Calculated properties

grain-boundary Mn in fcc Cu (Σ13 symmetric tilt, plane (510), axis [001]), substitutional at Cu site, 1.02 solute atoms/nm² by PBEsol => manganese solute magnetic moment 3.93 Bohr magnetons
Mn at the Σ3 (111)[1-10] symmetric tilt grain boundary in bcc Mo, substituting for Mo, 2.91 solute atoms per nm² by LDA (remark: the functionals differ on the solute's moment) => manganese solute magnetic moment 0.00 Bohr magnetons